Calculated properties

| Formula | Symmetry | Method | Energy of the trivalent state relative to the divalent state [eV per ion] | Volume contraction on going from the divalent to the trivalent state [%] |
|---|---|---|---|---|
| orthorhombic EuPdHg2 | Cmcm | r2SCAN+U | 1.09 | 5.8 |